Computed values

tetragonal LaCoSi3 in #107 was studied in r2SCAN+rVV10, where its magnetization M equals 0.00 μ_B/atom.